DFT results

Q: What does DFT-LDA give for ordered Sc$_{0.5}$Al$_{0.5}$N [R-3m]?
A: The harmonic average of the effective mass of holes over crystal directions is 0.460 mₑ.

Task: estimate the GGA-PBEsol result for Rb3Cr3TeS5 [Cm] (remark: doubtful).
Answer: harmonic average of the effective mass of holes over crystal directions 1.784 mₑ

Task: estimate the mTASK result for PtZrHf$_{2}$S$_{8}$ [C2/m].
Answer: harmonic average of the effective mass of holes over crystal directions 0.820 mₑ

Q: What does rVV10 give for NiSc2S4 [C2/m] (remark: not the ground state)?
A: The harmonic average of the effective mass of holes over crystal directions is 0.955 mₑ, the G$_{VRH}$ is 25.35 GPa, the aggregate Young's modulus Y (VRH) is 64.83 GPa, the frequency of the highest optical mode at Γ in the computed cell is 350.5 cm^-1, the maximum spin magnetic moment on a single atom is 1.287 μ_B and the VRH Poisson's ratio is 0.279.

Q: What does MS-PBEl give for Hf$_{2}$GeN$_{4}$ [I-42d]?
A: The harmonic average of the effective mass of holes over crystal directions is 0.784 mₑ.

Q: What does GFN1-xTB (tight binding) give for Cu2ZnCl4 [I-42m] (remark: doubtful)?
A: The harmonic average of the effective mass of holes over crystal directions is 4.685 mₑ.

Q: What does GGA-PBEsol give for LuMgNO [P4/mmm]?
A: The harmonic average of the effective mass of holes over crystal directions is 0.234 mₑ, the G$_{VRH}$ is 130.3 GPa, the aggregate Young's modulus Y (VRH) is 310.3 GPa, the C$_{11}$ is 325.6 GPa and the C$_{12}$ is 65.77 GPa.

Task: estimate the GGA-PBEsol result for ZnLiCsO$_{2}$ [P3m1].
Answer: harmonic average of the effective mass of holes over crystal directions 1.856 mₑ, G$_{VRH}$ 39.82 GPa, aggregate Young's modulus Y (VRH) 100.5 GPa, C$_{11}$ 129.6 GPa and C$_{12}$ 43.91 GPa

Q: What does r²SCAN give for GaSnLiF$_{6}$ [P312]?
A: The harmonic average of the effective mass of holes over crystal directions is 1.075 mₑ.

Task: estimate the GLLB-SC result for aurous bromide [I4$_{1}$/amd].
Answer: harmonic average of the effective mass of holes over crystal directions 0.650 mₑ

Task: estimate the TASK result for SnZnSe$_{3}$ [R-3].
Answer: harmonic average of the effective mass of holes over crystal directions 0.446 mₑ

Q: What does GGA-PBEsol give for SrCdSn₂O₆ [R3, rhombohedral]?
A: The harmonic average of the effective mass of holes over crystal directions is 2.379 mₑ, the G$_{VRH}$ is 70.09 GPa, the aggregate Young's modulus Y (VRH) is 182.1 GPa, the C$_{11}$ is 278.0 GPa and the C$_{12}$ is 127.2 GPa.

Task: estimate the HSE result for LaBr$_{2}$I [Cmcm] (remark: doubtful: it relaxed to a cell whose proportions differ from the given one's by over 8%).
Answer: harmonic average of the effective mass of holes over crystal directions 0.980 mₑ, G$_{VRH}$ 5.29 GPa, aggregate Young's modulus Y (VRH) 13.26 GPa, VRH Poisson's ratio 0.254, polycrystalline P-wave velocity 1.856 km/s and speed of sound (shear waves, polycrystal) 1.065 km/s

Task: estimate the OFR2 result for MgNaRbCl$_{4}$ [I4mm].
Answer: harmonic average of the effective mass of holes over crystal directions 2.214 mₑ

Task: estimate the r²SCAN result for CaLi$_{2}$Cl$_{2}$Br$_{2}$ [Cmmm].
Answer: harmonic average of the effective mass of holes over crystal directions 0.973 mₑ

Q: What does r²SCAN give for Be2Mg3Se5 [R3m]?
A: The harmonic average of the effective mass of holes over crystal directions is 0.608 mₑ.

Q: What does DFT-LDA give for HgCa$_{3}$F$_{8}$ [Pm-3m]?
A: The harmonic average of the effective mass of holes over crystal directions is 2.215 mₑ, the G$_{VRH}$ is 39.52 GPa, the aggregate Young's modulus Y (VRH) is 105.3 GPa, the frequency of the highest optical mode at Γ in the computed cell is 410.8 cm^-1, the energy of mixing ΔE$_{mix}$ (reference states: CaF$_{2}$ and HgF$_{2}$, both in space group Fm-3m) is -0.063 meV per atom and the VRH Poisson's ratio is 0.333.

Task: estimate the GGA-PBEsol result for NaYIn2Cl6 [R3].
Answer: harmonic average of the effective mass of holes over crystal directions 2.090 mₑ, G$_{VRH}$ 5.77 GPa, aggregate Young's modulus Y (VRH) 15.55 GPa, C$_{11}$ 29.96 GPa and C$_{12}$ 20.73 GPa

Q: What does DFT-LDA give for ZrSc$_{2}$SrO$_{6}$ [P-3m1] (remark: doubtful)?
A: The harmonic average of the effective mass of holes over crystal directions is 1.928 mₑ.

Task: estimate the TASK result for MgHgO2 [Pmmn] (remark: doubtful: the gap is so narrow that the bands may be inverted).
Answer: harmonic average of the effective mass of holes over crystal directions 1.875 mₑ

Q: What does r2SCAN+SOC give for CsGeTeS$_{2}$ [P1] (remark: doubtful)?
A: The harmonic average of the effective mass of holes over crystal directions is 1.108 mₑ.

Task: estimate the GGA-PBEsol result for TaYN$_{2}$O [Pmc2$_{1}$].
Answer: harmonic average of the effective mass of holes over crystal directions 0.663 mₑ, G$_{VRH}$ 97.51 GPa, aggregate Young's modulus Y (VRH) 246.2 GPa, VRH Poisson's ratio 0.262 and polycrystalline P-wave velocity 6.004 km/s

Q: What does SCAN+rVV10 give for ordered SrHf$_{0.5}$Zr$_{0.5}$O$_{3}$ [Cm] (remark: doubtful)?
A: The harmonic average of the effective mass of holes over crystal directions is 2.893 mₑ.

Task: estimate the r²SCAN result for K₅RbOTe₂ [I4mm, tetragonal] (remark: doubtful).
Answer: harmonic average of the effective mass of holes over crystal directions 0.787 mₑ